Computed values

| Compound | Symmetry | Theory | Refractive index at long wavelengths | Electronic permittivity | Refractive index at 589 nm | Birefringence at long wavelengths | Birefringence at 589 nm | Abbe number |
|---|---|---|---|---|---|---|---|---|
| C6H18B10O2 | P-1 | r2SCAN+rVV10 shifted to the HSE06 gap | 1.70 | 2.90 | 1.72 | 0.043 | 0.045 | 53 |